Calculated properties

According to rVV10, TiSnPt3Se10 [P3m1] (at 1.5 GPa) (remark: without LO-TO splitting) has a highest Γ-point phonon frequency of 255 cm⁻¹.
According to rVV10, MoSeTe [P3m1, No. 156] (remark: without LO-TO splitting) has a highest Γ-point phonon frequency of 264 cm⁻¹.